- Ge3Sb4Te3 (space group R3m, rhombohedral): r2SCAN+rVV10 shear modulus 24 GPa, Young's modulus 57 GPa